Calculated properties

With PET-OMat-S (machine-learned potential), we obtain for monoclinic ZrWSn2Se4S4 [No. 12] (1:1 superlattice) a shear modulus (Hill average) of 17.96 GPa, a Young's modulus (Hill average) of 44.80 GPa, a highest zone-centre vibration of the computed cell of 330.5 cm⁻¹, a Poisson's ratio (Hill average) of 0.247, a longitudinal speed of sound in a polycrystal of 3.245 km/s and a transverse speed of sound in a polycrystal of 1.881 km/s.
With optB88-vdW, we obtain for Mo2TeSSe2 [R3m] (1 + 1 superlattice) a shear modulus (Hill average) of 29.12 GPa, a Young's modulus (Hill average) of 72.52 GPa, an elastic constant C11 of 161.0 GPa, an elastic constant C12 of 42.61 GPa, an elastic constant C13 of 14.74 GPa and an elastic constant C33 of 46.28 GPa.
With SevenNet-0 (machine-learned potential), we obtain for orthorhombic WSiGe [No. 59] (2:2 superlattice) a shear modulus (Hill average) of 51.20 GPa, a Young's modulus (Hill average) of 140.0 GPa, a Poisson's ratio (Hill average) of 0.367, a longitudinal speed of sound in a polycrystal of 4.749 km/s, a transverse speed of sound in a polycrystal of 2.175 km/s and an elastic Debye temperature of 298.9 K.
With Stillinger-Weber (force field), we obtain for trigonal ZnCdHg4S2Te4 [No. 156] (1:1 superlattice) a shear modulus (Hill average) of 16.28 GPa, a Young's modulus (Hill average) of 43.79 GPa, an elastic constant C11 of 63.92 GPa, an elastic constant C12 of 34.42 GPa, an elastic constant C13 of 36.57 GPa and an elastic constant C33 of 85.42 GPa.